First-principles data

## R-Nb2O5(110) surface, 11.0 Å thick layer
PBEsol results
specific surface energy: 0.7 J/m²

## MgZnO2 (R-3m), (11-20) surface, 6.1 Å film
HSE06 results
ionisation energy: 5.9 eV

## GeSe6Sn2 (P-31m), 2D form, thickness of 3 layers
HSE06@PBE results
calculated Eg: 0.9 eV

## In2PSb (R3m), carbon-on-phosphorus substitution (C_{P}), with 25% carbon
PBE+D3(BJ) results
electronic DOS in a window of about ±0.4 eV centered on the Fermi energy: 0.171 states/eV per atom

## β-quartz O2Si
LDA results
remark: doubtful: it includes the strain energy of another functional's geometry
heat of formation: -3.1 eV per atom
experiment: O2Si (α-quartz): formation enthalpy -910.7 kJ/mol (298 K, assessed for consistency with phase equilibria)

## C2NbTa(11-20) surface (P-6m2), 6.1 Å thick layer
PBEsol results
remark: doubtful: it includes the strain energy of another functional's geometry
specific surface energy: 2.8 J/m²

## MoReS4 (Pm), 2D form, 1 ML
WC results
E_vac − EF: 4.6 eV

## Al4NiPt3 (R3), neutral vacant nickel site (Va_{Ni}), 32-site supercell, all Δμ = 0 relative to the elemental phases
BLYP results
remark: doubtful: it includes the strain energy of another functional's geometry
formation energy E_f: 0.7 eV

## GaInSe2 (P-6m2), cadmium-on-gallium substitution (Cd_{Ga}), 1 out of 8
PBE+D3(BJ) results
substitutional energy: 0.8 eV

## L12 TiZn3(111) surface (Pm-3m), 8.9 Å thick layer
optB86b-vdW results
E_vac − EF: 4.2 eV

## Al8As5In2P5 (Cm)
MACE-MPA-0 (machine-learned potential) results
transverse acoustic velocity vT in polycrystalline form: 3.211 km s⁻¹
elastic-constant Debye temperature TD: 376.0 K

## wolframite-type O4ScTa(010) surface (P2/c), 5.7 Å thick layer
PBEsol results
ionisation energy: 7.3 eV

## Ni2P2SSe5, 2D form
PBE results
remark: not the ground state; doubtful
E_vac − EF: 5.0 eV

## CdHg3Te6Zn2 (Cm)
MACE-MPA-0 (machine-learned potential) results
mean atomic volume: 34 Å³/atom

## Al4O10TiZr (Amm2)
LDA results
remark: doubtful: the cell and its end members may not have kept one structure
formation energy referenced to the Cmcm phases of Al2TiO5 and Al2ZrO5: 3.445 meV per atom

## GaInSb2 (P3m1)
PET-MAD-S 1.6 (machine-learned potential) results
heat of formation: -0.2 eV per atom